A surface Ni atom (bonded to H and 9 Ni, and to S of the adsorbate; 0.1 Å above the adsorbate-free surface's top heavy atom) beside reacted EtSH (split into C2H5S (on Ni) and H (on Ni)) on pristine Ni(111) (1.20 nm⁻² coverage) was studied in RPBE ΔSCF on r²SCAN+rVV10 geometries (remark: its lab check passed, but had no case like this; its calibration, in a metal, may not carry over; other products may be lower; about the mean of a spin-split line), where its Ni 2p3/2 BE (vs. E_F, one-point calibration to experiment) equals 852.33 eV.